{"compound": "gas-phase insertion pathway from SnCl₄ + SiCl₂ to Sn(SiCl₃)Cl₃", "method": "ωB97M-V//ωB97X-D3(BJ)", "Eckart tunneling correction factor for the highest transition state at 100 °C": 1, "Eckart tunneling correction factor for the highest transition state at 200 °C": 1, "Eckart tunneling correction factor for the highest transition state at 300 °C": 1, "Eckart tunneling correction factor for the highest transition state at 400 °C": 1}
{"compound": "amorphous Al₂O₃ with 7.2 OH/nm²", "system": "full inhibitor layer of methoxytrimethylsilane (bound by SiMe3(OMe) + H* → SiC3H9* + CH4O), 1.11 nm² cell, 2.7 molecules per nm²", "method": "r2SCAN+rVV10", "remark": "one patch of a glass that a learned potential made; sensitive to the site; the slab has a lower form; this layer may not form", "E_HOMO − E_vac of the slab [eV]": -6.46, "E_CBM − E_vac of the slab [eV]": -2.38}
{"compound": "amorphous InGaZnO_x (In/Ga/Zn molar ratio 4/2/3)", "system": "Ga atom (bonded to 4 O at 1.82 to 1.90 Å) (the higher in coupling of 2 such), defect-free, quenched sample 5", "method": "LAK on r2SCAN geometries", "remark": "such values missed their lab check; a learned potential made the glass", "nuclear quadrupole coupling constant C_Q of ⁷¹Ga [MHz]": 16.2}
{"compound": "CHCCH* fragmentation step giving CHC* + CH* on an Ru(10-11) slab", "method": "harmonic transition-state theory on r2SCAN+rVV10//rev-vdW-DF2", "remark": "the same calculation in rev-vdW-DF2 missed its lab check on barriers; no saddle, as the path falls straight to the products", "log10 of the forward rate constant in s⁻¹ at 200 °C": 5.4, "log10 of the forward rate constant in s⁻¹ at 300 °C": 6.7, "log10 of the forward rate constant in s⁻¹ at 400 °C": 7.7, "lg(k_rev/s⁻¹) at 300 °C, site-normalised, unit coverages": -1.5}
{"compound": "Al/Ni-terminated NiAl(110) with adsorbed CCC", "method": "r2SCAN+rVV10//rev-vdW-DF2", "remark": "the same calculation in rev-vdW-DF2 missed its lab check", "formation energy relative to CH₄(g) and H₂(g) [eV]": 6.54}
{"compound": "gas-phase insertion pathway from ScCl₃ + SiF₂ to Sc(SiClF₂)Cl₂", "method": "ωB97M-V//ωB97X-D3(BJ)", "remark": "this method missed its lab check on transition metals' reaction enthalpies; the bond is only partly broken in the product", "ΔH of reaction at 298 K [kJ mol⁻¹]": -64.8, "Gibbs free energy change for the reaction at 100 °C and 1 bar [kJ mol⁻¹]": -6.2, "Gibbs free energy change for the reaction at 200 °C and 1 bar [kJ mol⁻¹]": 10.0, "Gibbs free energy change for the reaction at 300 °C and 1 bar [kJ mol⁻¹]": 26.2, "Gibbs free energy change for the reaction at 400 °C and 1 bar [kJ mol⁻¹]": 42.3}
{"compound": "clean TiN(100) surface", "system": "reaction [C2H3O2]* + RuCp2 → C5H5* + [C2H3O2]Ru(C5H5)* (RuCp2 = bis(cyclopentadienyl)ruthenium) at a full inhibitor layer of acetic acid (bound by AcOH → C2H3O2* + ½ H2; 5.6 per nm²), 1.78 nm² cell, gas at 10 Pa", "method": "transition-state theory on optB88-vdW//r2SCAN+rVV10", "remark": "not checked against measurements; from a constrained structure, not a true saddle; with estimated vibrations", "Arrhenius activation energy for reaction from the adsorbed state (250 °C) [eV]": 3.93, "log10 of the surface reaction rate constant relative to the adsorbed state, k in s⁻¹, T = 250 °C": -25.1, "log10 of the reaction probability per surface collision at 250 °C": -36.4}
{"compound": "pair of neutral Fe and Ir atoms in vacuum", "system": "lowest electronic state found, classical scattering by the repulsive part of the potential, by centre-of-mass energy", "method": "scalar-relativistic r2SCAN", "remark": "not checked against measurements", "elastic momentum-transfer cross section Q_m at 100 eV [Å²]": 4.00, "elastic momentum-transfer cross section Q_m at 300 eV [Å²]": 2.66, "elastic momentum-transfer cross section Q_m at 1000 eV [Å²]": 1.57, "elastic momentum-transfer cross section Q_m at 3000 eV [Å²]": 0.877}
{"compound": "polar orthorhombic Hf₀.₅Zr₀.₅O₂ (space group 29) with cation-site Ca at 3.12% and compensating O vacancies on 1.56% of the O sublattice", "system": "(001) film at -2% biaxial strain, one quasi-random Zr16Hf15CaO63 cell", "method": "r2SCAN+rVV10", "remark": "not checked against measurements", "cell parameter a [Å]": 5.148, "lattice parameter b [Å]": 4.944, "c [Å]": 5.153}
{"compound": "amorphous In-Ga-Zn oxide (In:Ga:Zn = 1:4:1)", "system": "Ga atom (neighbours O at 1.86, 1.88, 1.88, 2.10 and 2.12 Å; nearest metal Ga at 2.88 Å; 5.93 Å from the defect) at an O vacancy holding one H (charge 0; as H on metal; the missing O was bonded to 2 Ga; nearest metals Ga at 1.8 Å, Ga at 2.5 Å, Zn at 2.7 Å, Ga at 2.8 Å and Zn at 3.0 Å)", "method": "r2SCAN", "remark": "not checked against measurements; a learned potential made the glass; this method's Ga and In couplings were 30 to 70% too small in two measured radicals; the isotropic part lacks core polarization; this form is never the stable one in HSE06", "isotropic average Tr(A)/3 of the ⁶⁹Ga hyperfine tensor [MHz]": 73.1, "principal value of A(⁶⁹Ga) with the smallest magnitude [MHz]": 70.4, "gallium-69 principal hyperfine parameter A of intermediate magnitude [MHz]": 70.8, "largest-magnitude ⁶⁹Ga A-tensor principal component [MHz]": 78.0}
{"compound": "tetragonal ZrO₂ in P42/nmc with Y at 12.5% and Si at 6.25% of the cation sites and O vacancies at 3.12% of the O sites for charge neutrality", "system": "stress-free, one quasi-random Zr26Y4Si2O62 cell", "method": "r2SCAN+rVV10", "remark": "not checked against measurements", "shortest cell edge in the pseudocubic setting [Å]": 5.109, "intermediate edge length of the pseudocubic cell [Å]": 5.142, "length of the longest pseudocubic cell edge [Å]": 5.148}
{"compound": "bare (0001) β-Si₃N₄", "system": "C atom (bonded to 3 H and N; 1.9 Å above the adsorbate-free surface's top heavy atom) of intact adsorbed SiMe3(NMe2), coverage 0.67 per nm²", "method": "HSE06 ΔSCF on r2SCAN+rVV10 geometries", "remark": "its lab check passed, but had no case like this; the surface is metastable, as it has a lower form; at best metastable, as a reacted form is lower", "C 1s core-level binding energy (CLBE, from the surface's pre-adsorption vacuum level, aligned to one measured peak) [eV]": 290.99}